Calculations on In2GaAs2Sb [P3m1] with DFT (PBEsol) yield a near-Fermi-level density of states (DOS, window half-width ≈ 0.4 eV) of 0.097 states/eV per atom.
With DFT (PBEsol), we obtain for the (101) surface plane of CuAl2-type CrSb2 [#140] (10.6 Å thick) a near-Fermi-level density of states (DOS, window half-width ≈ 0.4 eV) of 0.809 states/eV per atom, a spin polarization around the Fermi energy of 22.69 % and a largest on-site spin moment of 2.730 Bohr magnetons.
With PBE+D3(BJ), we obtain for Au substituting for Hg in Na2HgSn [F-43m] (1 in 8) a near-Fermi-level density of states (DOS, window half-width ≈ 0.4 eV) of 0.165 states/eV per atom.
With DFT (LDA), we obtain for the point defect Co_Ni (next to 3 Au, 1 Cu, 6 Ni and 4 Sn) in Ni4AuCuSn2 intermetallic [#166] (x_Co = 25%) a near-Fermi-level density of states (DOS, window half-width ≈ 0.4 eV) of 0.737 states/eV per atom.